Crystal  Theory  Volume per atom [Å3/atom]
FeSi-type AlPt  r²SCAN  14.5